With rev-vdW-DF2, we obtain for the reaction (CH3)2NNH2* → N(CH3)2* + NH2* on Rh(111) precovered with 1.9 (EtCp) per nm² (supercell area of 1.57 nm²) a length of the breaking N-N bond at the TS of 1.95 Å, a TS imaginary mode frequency with a frozen slab (absolute value) of 269 cm-1, a net atomic Bader charges summed over the adsorbate in the transition state of -0.07 e and a ΔE_ZPE‡ for the forward reaction of -0.10 eV.
Calculations on the surface reaction (CH3)2NNH2_ads → N(CH3)2_ads + NH2_ads on Ir(111) with a Cl precoverage of 7.8 × 10¹⁴ atoms/cm² (supercell area of 1.03 nm²) with rev-vdW-DF2 (remark: the barrier may be too high, as the path starts above the reactants' lowest state; the saddle has no imaginary mode on a rigid slab; the layer rearranges into a higher form than its reference, and a lower one may exist; the search may have missed a lower arrangement of the layer) yield a length of the breaking N-N bond at the TS of 2.48 Å, a net atomic Bader charges summed over the adsorbate in the transition state of -0.06 e and a ΔE_ZPE‡ for the forward reaction of -0.11 eV.
With rev-vdW-DF2, we obtain for the conversion of one adsorbed N2H4 to 2 adsorbed NH2 species on the ruthenium (10-15) surface precovered by C2H5 at an areal density of 5.9 per nm² (supercell area of 1.35 nm²) (remark: the layer has a lower arrangement that the search missed; the layer rearranges into a higher form than its reference, and a lower one may exist; the search may have missed a lower arrangement of the layer) a length of the breaking N-N bond at the TS of 1.94 Å, a TS imaginary mode frequency with a frozen slab (absolute value) of 346 cm-1, a net atomic Bader charges summed over the adsorbate in the transition state of -0.19 e and a ΔE_ZPE‡ for the forward reaction of -0.08 eV.
Calculations on the reaction N2H4* → 2 NH2* on Mo(321) precovered with 3.0 (CH3)3CN per nm² (1.67 nm² cell) with rev-vdW-DF2 (remark: the layer has a lower arrangement that the search missed; the layer rearranges into a higher form than its reference, and a lower one may exist; the search may have missed a lower arrangement of the layer) yield a length of the breaking N-N bond at the TS of 1.69 Å, a TS imaginary mode frequency with a frozen slab (absolute value) of 533 cm-1, a net atomic Bader charges summed over the adsorbate in the transition state of -0.12 e and a ΔE_ZPE‡ for the forward reaction of -0.08 eV.